First-principles data

Formula, Space group, lab value, Functional, Magnetization M [μB per atom]
β-FeB, Pnma, saturation moment per atom 0.56 μB (extrapolated to 0 K), HSEsol, 1.39